First-principles data

Within r2SCAN+U, Co2FeF8 (Fmm2) is found to have an electron m* (∥ a) of 5.1 m0 and a conduction-band effective mass along b of 7.8 m0.
FrNaPo (P4/nmm) was studied in r2SCAN+rVV10, where its me* (∥ ab) equals 0.17 m0 and its electron effective mass along the c axis equals 0.18 m0.
Ti₂FeNiSb₂ (titanium iron nickel antimonide) (R3m) was studied in r²SCAN, where its me* (∥ ab) equals 2.3 m0 and its electron effective mass along the c axis equals 2.3 m0.
orthorhombic MgGeN₂ (Pna2₁) was studied in r²SCAN, where its electron m* (∥ a) equals 0.26 m0, its electron effective mass along the c axis equals 0.26 m0 and its conduction-band effective mass along b equals 0.28 m0.
ReCl₃ (rhenium chloride) (R3̄m) was studied in r2SCAN+rVV10, where its me* (∥ ab) equals 47 m0 and its electron effective mass along the c axis equals 24 m0.
Within r2SCAN+U, BaSrNi₂O₆ (barium strontium nickel oxide) (P6̄m2) is found to have a me* (∥ ab) of 2.5 m0 and an electron effective mass along the c axis of 1.4 m0.
Within r²SCAN, CsBa2Al2F11 (I4/mmm) is found to have a me* (∥ ab) of 0.62 m0 and an electron effective mass along the c axis of 0.59 m0.
Within r2SCAN+rVV10, C₁₆H₁₂K₂O₆ (P2₁/c) is found to have a conduction-band effective mass along b of 3.5 m0 and an electron effective mass along the c axis of 5.5 m0.